Calculated properties

Q: What does GGA-PBEsol give for Li2HgBr4 (P-42m)?
A: The D_calc is 4.48 g/cm3.

Q: What does r2SCAN+rVV10 give for Na2LiSbSe3 (P213)?
A: The D_calc is 3.97 g/cm3, the energy above the lowest-energy combination of other phases is 42 meV atom⁻¹ and the cohesive energy is 3.08 eV per atom.

Q: What does r²SCAN give for Cs2CaSnO4 (Pca21)?
A: The D_calc is 4.57 g/cm3, the energy above the lowest-energy combination of other phases is 53 meV atom⁻¹ and the cohesive energy is 4.32 eV per atom.

Task: estimate the r²SCAN result for Sr6AgInN2 (P-6m2).
Answer: D_calc 4.21 g/cm3, energy above the lowest-energy combination of other phases 36 meV atom⁻¹, cohesive energy 3.12 eV per atom and DOS at EF 0.20 per eV per atom